DFT results

- Pca2₁ HfO₂ with 6.25% Sc on cation sites, compensated by vacancies on 1.56% of O sites, (001) film at +1% biaxial strain, one quasi-random Hf30Sc2O63 cell: DFT (PBEsol) (remark: not checked against measurements) a-axis lattice constant 5.273 Å, b 5.068 Å, unit-cell parameter c 5.022 Å
- amorphous SiO₂ with 4.1×10¹⁴ OH/cm², inhibitor layer of acetic acid (bound by AcOH + OH* → C2H3O2* + H2O), 1.45 nm² cell, 0.7 molecules per nm²: r2SCAN+rVV10 (remark: one patch of a glass that a learned potential made; the slab has a lower form) slab highest occupied molecular orbital (HOMO) energy, E − E_vac -7.91 eV, conduction band minimum of the slab relative to vacuum -1.93 eV